Simulation summary

When ZnMe2 adsorbed on bare Rh(111) (coverage 1.01 per nm², reacted: split into ZnCH3 (on Rh) and CH3 (on Rh), 1 Zn-C bond opened) is calculated with rev-vdW-DF2, the shortest bond from adsorbate Zn to surface Rh is 2.61 Å.